Calculated properties

* CF₃COOH on clean α-MoO₃(010), molecularly adsorbed at 0.77 per nm²: ωB97M-V//r²SCAN+rVV10 (remark: not checked against measurements) energy of adsorption, negative when adsorption is favorable -0.49 eV